DFT results

formula	symmetry	case	theory	vacuum work function [eV]
V5Pt	C2/m	(010) surface	r²SCAN	3.9